First-principles data

With PBEsol, we obtain for layered perovskite Sr<sub>5</sub>Ti<sub>4</sub>O<sub>13</sub> (Ruddlesden-Popper type) with Zr occupying 1 of the Ti sites in every 2 formula units (stress-free, space group P1, the ideal Ruddlesden-Popper cell's axes a ≤ b, single domain at 0 K and fixed strain) (remark: the same calculation in r2SCAN+rVV10 missed its lab check; functionals disagree on whether it's polar; the cell is polar, so this may be a frozen ferroelectric's response) a lowest principal static k-value of 59.6, a middle principal value of the diagonalised static permittivity tensor of 260 and a largest principal static dielectric constant of 341.

With PBEsol, we obtain for a (001)-oriented anatase TiO<sub>2</sub>/ZrO<sub>2</sub> superlattice (5 and 1 cation planes in turn, stress-free, space group C2, the ideal anatase cell's axes a ≤ b, single domain at 0 K and fixed strain) (remark: the same calculation in r2SCAN+rVV10 missed its lab check; functionals disagree on whether it's polar; the cell is polar, so this may be a frozen ferroelectric's response) a lowest principal static k-value of 24.8, a middle principal value of the diagonalised static permittivity tensor of 72.1 and a largest principal static dielectric constant of 77.2.

With r2SCAN+rVV10 with PBEsol's Born charges and ε∞, we obtain for perovskite-phase BaTiO<sub>3</sub> with Nd occupying 3 of the Ba sites and Al occupying 3 of the Ti sites in 8 formula units (single quasirandom supercell, lattice fixed at its zero-stress parameters, P1 symmetry, a ≤ b ≤ c in pseudocubic notation, single-domain state at 0 K) (remark: this method missed its lab check; a very soft mode makes the permittivity uncertain along one axis; functionals disagree over twofold along one direction; the cell is polar, so this may be a frozen ferroelectric's response) a lowest principal static k-value of 56.8, a middle principal value of the diagonalised static permittivity tensor of 125 and a largest principal static dielectric constant of 296.

With r2SCAN+rVV10 with PBEsol's Born charges and ε∞, we obtain for a (101) superlattice of rutile TiO2 and HfO2 (3 and 1 cation planes in turn, stress-free, space group P21/c, the ideal rutile cell's axes, single domain at 0 K and fixed strain) (remark: this method missed its lab check; the rutile cell can't hold a distortion that may lower it; functionals disagree on whether it's polar; undoped rutile TiO2 comes out much too soft) a lowest principal static k-value of 92.4, a middle principal value of the diagonalised static permittivity tensor of 294 and a largest principal static dielectric constant of 465.

Calculations on rutile TiO2 with 1 In for Ti and 1 interstitial Li in 16 formula units (lowest arrangement found, stress-free, space group P1, the ideal rutile cell's axes a ≤ b, single domain at 0 K and fixed strain) with r2SCAN+rVV10 with PBEsol's Born charges and ε∞ (remark: this method missed its lab check; the rutile cell can't hold a distortion that may lower it; undoped rutile TiO2 comes out much too soft) yield a lowest principal static k-value of 101, a middle principal value of the diagonalised static permittivity tensor of 170 and a largest principal static dielectric constant of 181.